## ZnInGaO4 (zinc indium gallium oxide) (R3m), N-on-O substitution, 1 × 10²⁰ cm⁻³ defects of charge -1 on oxygen sites surrounded by 3 Ga and 1 Zn, ordered structural model, phonon scattering by carriers ignored
HSE06 (partly with r2SCAN force constants) + T-matrix and Boltzmann transport results
remark: the same calculation in r2SCAN missed its lab check on dopants that give free carriers; the defect's scattering is probably a little low; the real, disordered material conducts heat much less well
mean phonon-defect scattering rate from the force-constant change alone (1 THz): 0.087 ns⁻¹
mean phonon-defect scattering rate from the force-constant change alone (1.5 THz): 0.45 ns⁻¹

## wurtzite AlN (P63mc), interstitial Pt, neutral, 1e20 defects/cm³
HSE06 (partly with r2SCAN force constants) + T-matrix and Boltzmann transport results
remark: the same calculation in r2SCAN missed its lab check
mean phonon-defect scattering rate from the force-constant change alone (2 THz): 0.83 ns⁻¹
mean phonon-defect scattering rate from the force-constant change alone (3 THz): 5.3 ns⁻¹
mean phonon-defect scattering rate from the force-constant change alone (4 THz): 25 ns⁻¹
mean phonon-defect scattering rate from the force-constant change alone (6 THz): 180 ns⁻¹
mean phonon-defect scattering rate from the force-constant change alone (8 THz): 170 ns⁻¹
mean phonon-defect scattering rate from the force-constant change alone (12 THz): 200 ns⁻¹

## BN (F-43m), interstitial C, charge -1, 1 unpaired electron, no free-carrier scattering, 1e20 defects/cm³
PBEsol (partly with r2SCAN force constants) + T-matrix and Boltzmann transport results
remark: the same calculation in r2SCAN missed its lab check on dopants that give free carriers; the defect's scattering is probably a little low; leaves out scattering by the defect's spin or reorientation; from a small supercell, whose images affect the defect strongly
mean phonon-defect scattering rate from the force-constant change alone (3 THz): 0.46 ns⁻¹
mean phonon-defect scattering rate from the force-constant change alone (4 THz): 1.8 ns⁻¹
mean phonon-defect scattering rate from the force-constant change alone (6 THz): 27 ns⁻¹
mean phonon-defect scattering rate from the force-constant change alone (8 THz): 130 ns⁻¹
mean phonon-defect scattering rate from the force-constant change alone (12 THz): 100 ns⁻¹
mean phonon-defect scattering rate from the force-constant change alone (16 THz): 94 ns⁻¹

## zinc-blende InAs (F-43m), Co-on-In substitution, q = -1, S = 3/2, without phonon–carrier scattering, n_def = 1×10²⁰ cm⁻³
PBEsol (partly with r2SCAN force constants) + T-matrix and Boltzmann transport results
remark: the same calculation in r2SCAN missed its lab check on dopants that give free carriers; the defect's scattering is probably a little low; leaves out scattering by the defect's spin or reorientation; the host's gap nearly or wholly closes in this functional
mean phonon-defect scattering rate from the force-constant change alone (0.5 THz): 0.047 ns⁻¹
mean phonon-defect scattering rate from the force-constant change alone (1 THz): 1.8 ns⁻¹
mean phonon-defect scattering rate from the force-constant change alone (1.5 THz): 33 ns⁻¹
mean phonon-defect scattering rate from the force-constant change alone (2 THz): 39 ns⁻¹

## zinc-blende GaP, interstitial Al atom, charge state +1, free-carrier scattering neglected, defect concentration 1 × 10²⁰ cm⁻³
r2SCAN + T-matrix and Boltzmann transport results
remark: this method missed its lab check on dopants that give free carriers; the defect's scattering is probably a little low
mean phonon-defect scattering rate from the force-constant change alone (0.5 THz): 0.022 ns⁻¹
mean phonon-defect scattering rate from the force-constant change alone (1 THz): 0.49 ns⁻¹
mean phonon-defect scattering rate from the force-constant change alone (1.5 THz): 6.9 ns⁻¹
mean phonon-defect scattering rate from the force-constant change alone (2 THz): 160 ns⁻¹
mean phonon-defect scattering rate from the force-constant change alone (3 THz): 94 ns⁻¹

## monoclinic HfO2 (P21/c), Cr-on-Hf substitution, q = -1, S = 3/2, without phonon–carrier scattering, n_def = 1×10²⁰ cm⁻³
r2SCAN + T-matrix and Boltzmann transport results
remark: this method missed its lab check on dopants that give free carriers; the defect's scattering is probably a little low; leaves out scattering by the defect's spin or reorientation; the host's anharmonic force constants fit less well than usual
mean phonon-defect scattering rate from the force-constant change alone (1.5 THz): 1.1 ns⁻¹
mean phonon-defect scattering rate from the force-constant change alone (2 THz): 4.6 ns⁻¹
mean phonon-defect scattering rate from the force-constant change alone (3 THz): 41 ns⁻¹
mean phonon-defect scattering rate from the force-constant change alone (4 THz): 46 ns⁻¹
mean phonon-defect scattering rate from the force-constant change alone (6 THz): 46 ns⁻¹
mean phonon-defect scattering rate from the force-constant change alone (8 THz): 62 ns⁻¹

## beta-Si3N4, interstitial P atom, defect charge +2, spin moment 1 μ_B, 1×10²⁰ defects per cm³, phonon-electron scattering not included
PBEsol (partly with r2SCAN force constants) + T-matrix and Boltzmann transport results
remark: the same calculation in r2SCAN missed its lab check on dopants that give free carriers; the defect's scattering is probably a little low; leaves out scattering by the defect's spin or reorientation; this method makes the pure crystal's conductivity far too high
mean phonon-defect scattering rate from the force-constant change alone (2 THz): 1.5 ns⁻¹
mean phonon-defect scattering rate from the force-constant change alone (3 THz): 17 ns⁻¹
mean phonon-defect scattering rate from the force-constant change alone (4 THz): 14 ns⁻¹
mean phonon-defect scattering rate from the force-constant change alone (6 THz): 56 ns⁻¹
mean phonon-defect scattering rate from the force-constant change alone (8 THz): 82 ns⁻¹
mean phonon-defect scattering rate from the force-constant change alone (12 THz): 110 ns⁻¹

## wurtzite ZnO, interstitial Na atom, charge state +1, free-carrier scattering neglected, defect concentration 1 × 10²⁰ cm⁻³
r2SCAN + T-matrix and Boltzmann transport results
remark: this method missed its lab check on dopants that give free carriers; the defect's scattering is probably a little low; the longest shear waves are probably too slow
mean phonon-defect scattering rate from the force-constant change alone (0.5 THz): 0.045 ns⁻¹
mean phonon-defect scattering rate from the force-constant change alone (1 THz): 0.59 ns⁻¹

## rock-salt MgO, interstitial As atom, charge state -1, free-carrier scattering neglected, defect concentration 1 × 10²⁰ cm⁻³
PBEsol (partly with r2SCAN force constants) + T-matrix and Boltzmann transport results
remark: the same calculation in r2SCAN missed its lab check on dopants that give free carriers; the defect's scattering is probably a little low
mean phonon-defect scattering rate from the force-constant change alone (2 THz): 29 ns⁻¹
mean phonon-defect scattering rate from the force-constant change alone (3 THz): 330 ns⁻¹
mean phonon-defect scattering rate from the force-constant change alone (4 THz): 550 ns⁻¹
mean phonon-defect scattering rate from the force-constant change alone (6 THz): 330 ns⁻¹
mean phonon-defect scattering rate from the force-constant change alone (8 THz): 250 ns⁻¹
mean phonon-defect scattering rate from the force-constant change alone (12 THz): 360 ns⁻¹

## 4H-SiC (P63mc), Ti on C's site, 4H polytype, hexagonal (h) C site, charge +1, 1 unpaired electron, Ti relaxed off the site, like an interstitial beside a vacancy, no free-carrier scattering, 1e20 defects/cm³
HSE06 (partly with r2SCAN force constants) + T-matrix and Boltzmann transport results
remark: the same calculation in r2SCAN missed its lab check on dopants that give free carriers; the defect's scattering is probably a little low; leaves out scattering by the defect's spin or reorientation; from a small supercell, whose images affect the defect strongly
mean phonon-defect scattering rate from the force-constant change alone (2 THz): 0.40 ns⁻¹
mean phonon-defect scattering rate from the force-constant change alone (3 THz): 2.4 ns⁻¹
mean phonon-defect scattering rate from the force-constant change alone (4 THz): 9.8 ns⁻¹
mean phonon-defect scattering rate from the force-constant change alone (6 THz): 140 ns⁻¹
mean phonon-defect scattering rate from the force-constant change alone (8 THz): 190 ns⁻¹
mean phonon-defect scattering rate from the force-constant change alone (12 THz): 180 ns⁻¹

## cassiterite (SnO2), interstitial Cu atom, defect charge +2, spin moment 1 μ_B, 1×10²⁰ defects per cm³, phonon-electron scattering not included
r2SCAN + T-matrix and Boltzmann transport results
remark: this method missed its lab check on dopants that give free carriers; the defect's scattering is probably a little low; leaves out scattering by the defect's spin or reorientation
mean phonon-defect scattering rate from the force-constant change alone (1.5 THz): 3.5 ns⁻¹
mean phonon-defect scattering rate from the force-constant change alone (2 THz): 14 ns⁻¹
mean phonon-defect scattering rate from the force-constant change alone (3 THz): 88 ns⁻¹
mean phonon-defect scattering rate from the force-constant change alone (4 THz): 75 ns⁻¹
mean phonon-defect scattering rate from the force-constant change alone (6 THz): 110 ns⁻¹
mean phonon-defect scattering rate from the force-constant change alone (8 THz): 120 ns⁻¹

## AlSb (aluminum antimonide) (F-43m), Mo-on-Al substitution, q = +1, S = 2/2, without phonon–carrier scattering, n_def = 1×10²⁰ cm⁻³
PBEsol (partly with r2SCAN force constants) + T-matrix and Boltzmann transport results
remark: the same calculation in r2SCAN missed its lab check on dopants that give free carriers; the defect's scattering is probably a little low; leaves out scattering by the defect's spin or reorientation
mean phonon-defect scattering rate from the force-constant change alone (0.5 THz): 0.089 ns⁻¹
mean phonon-defect scattering rate from the force-constant change alone (1 THz): 2.0 ns⁻¹
mean phonon-defect scattering rate from the force-constant change alone (1.5 THz): 25 ns⁻¹
mean phonon-defect scattering rate from the force-constant change alone (2 THz): 47 ns⁻¹
mean phonon-defect scattering rate from the force-constant change alone (3 THz): 16 ns⁻¹